Crystal; Space group; System; Functional; Remark; Result
Au₃Ag₂In₃; P6₃/mcm; zinc-for-silver substitution, substituted fraction x = 1/8; GGA-PBEsol; -; ΔE_sub -0.05 eV
HfTiSe₃Te; Pm; 2D sheet, thickness 1 layer; r²SCAN; -; near-Fermi-level density of states (DOS, window half-width ≈ 0.2 eV) 0.227 states/eV per atom
lautite (CuAsS); -; bromine-for-sulfur substitution, substituted fraction x = 1/8; GGA-PBEsol; -; near-Fermi-level density of states (DOS, window half-width ≈ 0.4 eV) 0.190 states/eV per atom
Ti₆CN; P3̄1c; neutral interstitial nitrogen, 48 atoms per supercell; r2SCAN+rVV10; -; near-Fermi-level density of states (DOS, window half-width ≈ 0.4 eV) 0.810 states/eV per atom
MgPt2Zn2Ga2; R-3m; -; SevenNet-0 (machine-learned potential); without LO-TO splitting; highest-frequency Γ mode without LO–TO splitting 233 cm^-1
In₄Ga₂P₃Sb₃; C2; neutral gallium on the phosphorus site (next to 1 Ga and 3 In), 24 atoms per supercell; r²SCAN; -; "average outward movement of the atoms coordinating the defect site 0.048 Å; largest displacement of a host atom 0.170 Å"
FeCo₃Ni₈; P3̄1m; (101̄0) surface, 7.4 Å slab; DFT-LDA; doubtful: it includes the strain energy of another functional's geometry; surface formation energy 3.49 J/m²
Sr₂MgIn₇; P4̄m2; zinc-for-indium substitution (site 2 of 5), substituted fraction x = 1/28; optB88-vdW; doubtful: it includes the strain energy of another functional's geometry; ΔE_sub -0.06 eV